- Ga2AlBN4 (P-6m2): RPA@r²SCAN energy of formation -0.31 eV per atom
- Zr2PbP (P6_3/mmc, #194), biaxially strained by -0.5% in the (10-10) plane: BLYP computed band gap 0.00 eV